| Formula | Symmetry | Method | Result |
|---|---|---|---|
| pseudolyonsite (Cu3V2O8) | - | r2SCAN meta-GGA | b-axis hole effective mass 1.8 mₑ; hole effective mass mh* at 30° from [100] 2.0 mₑ; hole mass 30° off the ab-plane normal 10 mₑ |
| orthorhombic Sr3V2H2O5 | Immm | r2SCAN meta-GGA | b-axis hole effective mass 1.8 mₑ; hole mass along the a-axis 5.4 mₑ; c-axis hole effective mass 17 mₑ |
| monoclinic NaScB2O5 | P21/c | r2SCAN meta-GGA | hole effective mass at 7° from the a* axis 6.6 mₑ; b-axis hole effective mass 14 mₑ; effective mass of holes at 7° to the c-axis 33 mₑ |
| orthorhombic RbZrVF7 | Cmcm | r²SCAN+U | b-axis hole effective mass 4.9 mₑ; hole mass along the a-axis 16 mₑ |
| monoclinic PuHfBr6 | C2/m | r²SCAN+rVV10 | hole eff. mass (3° from [101]) 1.6 mₑ; hole mass transverse to that direction 13 mₑ |
| monoclinic KH3P2O6 | P21/c | r2SCAN meta-GGA | b-axis hole effective mass 11 mₑ; effective mass of holes at 2° to the c-axis 48 mₑ |
| orthorhombic Fr2NiP2 | Cmcm | r²SCAN+rVV10 | c-axis hole effective mass 0.93 mₑ; hole mass along the a-axis 18 mₑ |
| Li2FeW2O8 | P-1 | r²SCAN+U | hole eff. mass (11° from [01−1]) 26 mₑ |